First-principles data

| Crystal | System | Theory | Remark | ΔBE(O 1s) relative to the O mean in the defect-free film [eV] |
|---|---|---|---|---|
| low-density a-InGaZnO4 (ρ = 4.75 g/cm³) | O atom (neighbours Ga at 1.80 Å (which has 4 O), Zn at 1.95 Å (4 O), In at 2.13 Å (5 O)), defect-free, quenched sample 7 | HSE06 ΔSCF on r2SCAN geometries | not checked against measurements; a learned potential made the glass | -0.27 |